Simulation summary

a RhZrMg(001) slab [#62] (4.1 Å film) was studied in GGA-PBEsol, where its calculated E_gap equals 0.00 eV.

Within r²SCAN, indium replacing silicon (10-fold site) in Ta₅Si₃ (pentatantalum trisilicide) [#69] (1 in 12) is found to have an a of 9.293 Å, a unit cell dimension b of 9.293 Å, a lattice parameter c of 11.90 Å, an average nearest-neighbor distance at the 10-coordinate dopant site of 2.855 Å and a relative change in volume per atom of 1.662 %.

Within GGA-PBEsol, TiWGe2Si2 [F222] is found to have a density of states within about 0.4 eV of the Fermi energy of 0.400 states/eV per atom, a shear modulus (VRH average) of 104.9 GPa, an isotropic Young's modulus in the Voigt–Reuss–Hill (VRH) scheme of 260.7 GPa, a Poisson's ratio νH in the Hill approximation of 0.242, a polycrystalline longitudinal sound velocity of 6.072 km s⁻¹ and a vt (polycrystal) of 3.542 km s⁻¹.

Within HSE06, a PdCsBr₃(010) slab [#12] (21.4 Å film) is found to have a CBM depth below vacuum of 4.36 eV.